DFT results

[HSE06] MgBeSnPbP4 (#82): density = 4.427 g/cm³, nearest-neighbor distance averaged over all atoms = 2.334 angstrom, lattice parameter a = 5.610 angstrom, c = 11.52 angstrom, mean Sn–neighbor distance (4 nearest neighbors) = 2.534 angstrom, mean Pb–neighbor distance (4 nearest neighbors) = 2.587 angstrom